Computed values

crystal; space group; system; functional; result
HfZrCo2Cu2Zn2; P-4m2; -; TM; "density of states within about 0.2 eV of the Fermi level 0.641 states/eV per atom; spin polarisation near the Fermi level 2.10 %; largest spin moment on one atom 1.117 μB"
RuFe2ZnC; P4/mmm; +1.2% uniaxial strain along [001]; PBEsol+SOC; "density of states within about 0.2 eV of the Fermi level 0.672 states/eV per atom; largest spin moment on one atom 1.877 μB; largest orbital moment on one atom, in size 0.059 μB"